Calculated properties

- gaseous RuF(CO)⁻, triplet, anion of: carbonylfluororuthenium: ωB97X-D3(BJ) stockholder (Hirshfeld) charge on Ru 0.02 e, stockholder (Hirshfeld) charge on F -0.51 e, Hirshfeld fragment charge of CO -0.51 e, Hirshfeld spin population ρ_spin(Ru) 2.01, Hirshfeld spin population ρ_spin(F) 0.02, Hirshfeld spin on the bound CO -0.03
- gaseous Ru(CO)4⁺, doublet, cation of: tetracarbonylruthenium: ωB97X-D3(BJ) stockholder (Hirshfeld) charge on Ru 0.41 e, Hirshfeld partial charge on each coordinated CO 0.15 e, Hirshfeld spin population ρ_spin(Ru) 0.97, Hirshfeld spin population per carbonyl ligand 0.01
- gaseous RuO2I⁺, triplet, cation of: iododioxoruthenium: ωB97X-D3(BJ) (remark: a ground state's spin is unsure) stockholder (Hirshfeld) charge on Ru 0.88 e, per-atom O Hirshfeld charge -0.16 e, stockholder (Hirshfeld) charge on I 0.44 e, Hirshfeld spin population ρ_spin(Ru) 0.98, Hirshfeld spin density on each oxygen atom 0.13, Hirshfeld spin population ρ_spin(I) 0.77
- gaseous RuCl3Br, name: bromotrichlororuthenium: ωB97X-D3(BJ) (remark: a ground state's spin is unsure) stockholder (Hirshfeld) charge on Ru 0.48 e, per-atom Cl Hirshfeld charge -0.13 e, stockholder (Hirshfeld) charge on Br -0.09 e
- gaseous RuO3F, name: fluorotrioxoruthenium: ωB97X-D3(BJ) stockholder (Hirshfeld) charge on Ru 1.00 e, minimum Hirshfeld atomic charge q(O) -0.26 e, most positive Hirshfeld charge on a single O atom -0.25 e, stockholder (Hirshfeld) charge on F -0.24 e, Hirshfeld spin population ρ_spin(Ru) 0.43, minimum Hirshfeld spin population on any O atom 0.01